crystal, space group, functional, result
Y2Cu, I4/mmm, r2SCAN, distance between the nearest yttrium and copper atoms 2.98 angstrom
LiCa3Si2N5, C2/c, r2SCAN, conduction-band density-of-states effective mass 1.7 mₑ; effective density of states in the conduction band at 300 K 5.5e+19 cm⁻³; energy difference between the first and second conduction bands 0.03 eV; hole mass 1.7 mₑ; density of states effective mass of holes 1.9 mₑ; effective valence band density of states (300 K) 6.6e+19 cm⁻³
SrRhGe, P4/nmm, r²SCAN+rVV10, Vzz(Ge) 1.33 ×10²¹ V/m²; asymmetry parameter of the electric field gradient at Ge 0.00; magnitude of the Ge quadrupole coupling constant 6.33 MHz; highest NQR transition frequency for Ge 1.05 MHz
Zr4IrSi, P4/mcc, r2SCAN, Vzz(Zr) 6.82 ×10²¹ V/m²; asymmetry parameter of the electric field gradient at Zr 0.71; magnitude of the Zr quadrupole coupling constant 29.0 MHz; highest NQR transition frequency for Zr 8.06 MHz; Vzz(Si) 4.78 ×10²¹ V/m²; asymmetry parameter of the electric field gradient at Si 0.00